At the DFT-PBE level, a slab model of the (001) surface of Sr2AuC (around 10 angstroms thick, outermost gold swapped out for mercury) shows a density of states within about 0.2 eV of the Fermi level of 1.057 states/eV per atom.
At the WC level, the (11-20) surface of θ-TaN (space group P-6m2) (10.2 Å film) shows a density of states within about 0.2 eV of the Fermi level of 0.425 states/eV per atom.
At the DFT (LDA) level, a CuAu2(001) slab (space group C2/c) (film thickness 6.8 Å) shows a density of states within about 0.2 eV of the Fermi level of 0.257 states/eV per atom.
At the DFT-PBE level, a MoSiC2(11-20) slab (space group P6_3mc) (film thickness 6.2 Å) shows a density of states within about 0.2 eV of the Fermi level of 0.425 states/eV per atom.
According to PBE+U, SnCuO2 (space group P4mm) has a density of states within about 0.2 eV of the Fermi level of 0.418 states/eV per atom and a mean Fermi velocity of 3.427 10⁵ m/s.
At the DFT-PBE level, HfPtSi2 (space group Pmn2_1) shows a density of states within about 0.2 eV of the Fermi level of 0.303 states/eV per atom.
At the DFT-r2SCAN level, a TiCo2Be(110) slab (space group Fm-3m) (film thickness 7.9 Å) shows a density of states within about 0.2 eV of the Fermi level of 0.631 states/eV per atom.
At the DFT-PBE level, a Hf3NbC4(11-20) slab (space group R-3m) (film thickness 6.5 Å) shows a density of states within about 0.2 eV of the Fermi level of 0.378 states/eV per atom.
At the PW91 level, the (101) surface of phi-AgIn2 (space group I4/mcm) (6.7 Å film) shows a density of states within about 0.2 eV of the Fermi level of 0.509 states/eV per atom.
According to rev-vdW-DF2, a bcc Nb(111) slab (film thickness 5.7 Å) has a density of states within about 0.2 eV of the Fermi level of 0.875 states/eV per atom.
At the PW91 level, a B2 MnRh(110) slab (film thickness 16.9 Å) shows a density of states within about 0.2 eV of the Fermi level of 0.887 states/eV per atom, a spin polarisation near the Fermi level of 60.26 % and a largest spin moment on one atom of 3.950 μB.
At the PBE+D3 level, a KTl2Bi(110) slab (space group Fm-3m) (film thickness 11.5 Å) shows a density of states within about 0.2 eV of the Fermi level of 0.267 states/eV per atom.
At the DFT-r2SCAN level, an AgCu(001) slab (space group C2/m) (film thickness 4.3 Å) shows a density of states within about 0.2 eV of the Fermi level of 0.315 states/eV per atom.
According to DFT (LDA), an Ir2P(111) slab (space group Fm-3m) (film thickness 12.9 Å) has a density of states within about 0.2 eV of the Fermi level of 0.426 states/eV per atom.
At the DFT-r2SCAN level, a slab model of the (101) surface of Al2Cu (around 10 angstroms thick, outermost copper swapped out for ruthenium) shows a density of states within about 0.2 eV of the Fermi level of 0.353 states/eV per atom.
According to DFT-r2SCAN, a NbWSi4(100) slab (space group Cmmm) (film thickness 4.6 Å) (remark: doubtful) has a density of states within about 0.2 eV of the Fermi level of 0.625 states/eV per atom.
According to DFT-PBEsol, a TiCrN2(110) slab (space group P4/mmm) (film thickness 6.2 Å) has a density of states within about 0.2 eV of the Fermi level of 0.515 states/eV per atom, a spin polarisation near the Fermi level of 42.82 % and a largest spin moment on one atom of 2.684 μB.
At the DFT-PBEsol level, a face-centered cubic Cu(111) slab (film thickness 16.8 Å) shows a density of states within about 0.2 eV of the Fermi level of 0.296 states/eV per atom.
According to DFT-r2SCAN, a 2D sheet of B2CTe (space group P3m1) (5 ML) (remark: doubtful: differences from other cells or methods may come from unequal k-meshes, smearings or other settings) has a density of states within about 0.2 eV of the Fermi level of 0.233 states/eV per atom.
At the optB88-vdW level, the (111) surface of Co (space group Fm-3m) (6.1 Å film) shows a density of states within about 0.2 eV of the Fermi level of 1.347 states/eV per atom, a spin polarisation near the Fermi level of -78.19 % and a largest spin moment on one atom of 1.673 μB.
According to BLYP, a RuRhAl2(110) slab (space group P4/mmm) (film thickness 6.3 Å) has a density of states within about 0.2 eV of the Fermi level of 0.755 states/eV per atom.
According to vdW-DF2, orthorhombic CoP has a density of states within about 0.2 eV of the Fermi level of 0.693 states/eV per atom.
According to DFT-r2SCAN, an In2CN(11-20) slab (space group R-3m) (film thickness 10.0 Å) has a density of states within about 0.2 eV of the Fermi level of 0.560 states/eV per atom.
At the DFT-PBE level, the (001) surface of Ti2NbN3 (space group Immm) (9.2 Å film) shows a density of states within about 0.2 eV of the Fermi level of 0.427 states/eV per atom.